{"formula": "B31 NiSi", "case": "(001) surface, 13.8 Å film", "xc": "PBE", "density of states within about 0.2 eV of the Fermi level [states/eV per atom]": 0.403}
{"formula": "CsCl-type CoSi", "case": "(110) surface, 5.9 Å film", "xc": "PBE", "mean distance to the nearest neighbour [Å]": 2.365, "distance between the film's outermost nuclei [Å]": 4.104, "shortest distance between two atoms [Å]": 2.314}
{"formula": "InBNP", "sg": "R3m, No. 160", "case": "(11-20) surface, 10.2 Å film", "xc": "PBEsol", "ionization energy [eV]": 4.76}
{"formula": "akimotoite (MgSiO3)", "xc": "HSEsol", "calculated band gap [eV]": 8.36, "experiment": "MgSiO3 (enstatite, Pbca): band gap = 8.8 eV (300 K, normal-incidence specular reflectance)"}
{"formula": "BaMg2Sb2", "sg": "P-3m1", "case": "(10-11) surface, 14.9 Å film", "xc": "PBE", "mean distance to the nearest neighbour [Å]": 2.971, "distance between the film's outermost nuclei [Å]": 14.35, "shortest distance between two atoms [Å]": 2.735}
{"formula": "Mg4PdZn", "sg": "C2/m", "case": "(100) surface, 15.1 Å film", "xc": "PBE", "surface energy [J/m2]": 0.71}
{"formula": "ordered Zr0.5Ti0.5O2", "sg": "I-4m2, No. 119", "case": "(100) surface, 7.8 Å film", "xc": "PBEsol", "remark": "doubtful: it includes the strain energy of another functional's geometry", "surface energy [J/m2]": 0.69}
{"formula": "AlB2N3", "sg": "I-4m2, No. 119", "case": "(100) surface, 8.1 Å film", "xc": "PBE", "electron affinity [eV]": 3.87}